Simulation summary

* Mg4Ge3Se5Te2 (R3m): r²SCAN theoretical direct band gap 1.181 eV
* GeH4 (I-43m), at 1 GPa: HSE06+D3 theoretical direct band gap 7.705 eV
* C10H6Cl2N2O4 (P-1), -2% biaxial strain in the (001) plane: HSE06+D3(BJ) (remark: doubtful: the cell isn't fully relaxed) theoretical direct band gap 2.429 eV, strain energy E_s 0.711 meV per atom, mean in-plane stress (negative in compression) -0.405 GPa
* AsS2 (C2/m): M06-SX theoretical direct band gap 2.422 eV
* MgPb3Sn2Se6 (P3m1): PBEsol (remark: doubtful: the gap is so narrow that the bands may be crossed or inverted) theoretical direct band gap 0.076 eV
* K3NaAu2As2 (Pm), at 8 GPa: B3LYP theoretical direct band gap 1.883 eV
* SnPt3S8 (C2/m), +2.4% biaxial strain parallel to (100): HSE06 theoretical direct band gap 1.623 eV
* BaCaSn2O6 (R32): PBEsol theoretical direct band gap 1.846 eV